Formula & Space group & System & Theory & Remark & Result \\
\hline
Y3O (yttrium oxide) & R-3c & - & r²SCAN & - & O-site field-gradient asymmetry parameter 0.00 \\
Ba-La-Rh compound Ba2LaRh & P4/nmm & - & r²SCAN & - & V_zz(La) 4.83 ×10²¹ V/m²; La-site field-gradient asymmetry parameter 0.00; unsigned quadrupole coupling constant (QCC) of La 24.0 MHz; highest zero-field quadrupole resonance frequency of the La nuclei 5.15 MHz; V_zz(Rh) 3.50 ×10²¹ V/m²; Rh-site field-gradient asymmetry parameter 0.00 \\
Fe-Co-Ir compound Fe6CoIr & P4/mmm & - & r2SCAN + SOC & - & orbital moment of Ir for c-axis magnetisation 0.087 μ_B; m_orb(Ir) for M ∥ a 0.070 μ_B \\
strontium nickelate & Pm-3m & - & r2SCAN+U & - & largest gap in the phonon spectrum 87 1/cm \\
Zr-Ir-In compound Zr6IrIn & R-3 & - & r²SCAN & - & V_zz(Ir) -5.27 ×10²¹ V/m²; Ir-site field-gradient asymmetry parameter 0.00 \\
V-Pd-Cu compound VPd4Cu & Pmmm & - & r²SCAN & - & antiferromagnetic ordering temperature 312 K; spin-wave velocity along the fastest direction 110 km/s \\
CdGa4Sb4Se & R3m & - & r2SCAN+rVV10 & - & rms atomic displacement of cadmium per Cartesian direction at 0 K 0.047 angstrom; rms atomic displacement of gallium per Cartesian direction at 0 K 0.046 angstrom; rms atomic displacement of antimony per Cartesian direction at 0 K 0.039 angstrom; rms atomic displacement of selenium per Cartesian direction at 0 K 0.045 angstrom \\
GaAs/In0.1875Ga0.8125As0.3125P0.375Sb0.3125 on GaAs(001) & - & - & HSE06 + SOC & - & CBO (In0.1875Ga0.8125As0.3125P0.375Sb0.3125 − GaAs) 0.130 eV; calculated E_g(In0.1875Ga0.8125As0.3125P0.375Sb0.3125) 1.102 eV \\
LuFeB4 (lutetium iron boride) & Pbam & - & r2SCAN + SOC & - & m_orb(Fe) for M ∥ b 0.026 μ_B \\
Rb2CrMoN4 (rubidium chromium molybdenum nitride) & R3 & - & r2SCAN + SOC & - & magnetocrystalline anisotropy energy per unit volume -0.0010 MJ/m³; anisotropy energy E_ani -0.0008 meV per magnetic atom \\
K3Al2As3 & P21/m & Mn on Al's site & r2SCAN+rVV10 with HSE06 band edges & - & (−/0) level relative to the valence band maximum 0.64 eV; (−/0) level's depth below the conduction band minimum 1.45 eV \\
BiTeI on Cu2WS4 & - & - & r2SCAN+rVV10 with HSE06 band edges & - & CBO (BiTeI − Cu2WS4) -1.453 eV \\
amorphous HfO2 & - & Ca_Hf defect, E_F = E_VBM, μ_Ca = E(fcc Ca), μ_Hf = E(hcp Hf), energies per atom, average over sites & r²SCAN & the same calculation in HSE06 failed its lab check; a learned potential made the glass & E_form for charge state 0 5.40 eV; E_form for charge state -1 6.65 eV; E_form for charge state -2 7.07 eV \\
Ti4RhIr & P4/mmm & 193Ir Mössbauer spectrum & r²SCAN & - & electric quadrupole splitting at the iridium nucleus -1.66 mm/s; V_zz(Ir) -10.8 ×10²¹ V/m²; Ir-site field-gradient asymmetry parameter 0.00 \\
Mg-Au-Al compound Mg2AuAl3 & P6_3/mmc & - & r²SCAN & - & V_zz(Au) -14.9 ×10²¹ V/m²; Au-site field-gradient asymmetry parameter 0.00 \\
RbPo & Pbam & - & r2SCAN+rVV10 shifted to the HSE06 gap & - & direct absorption coefficient at 589 nm 44 per μm \\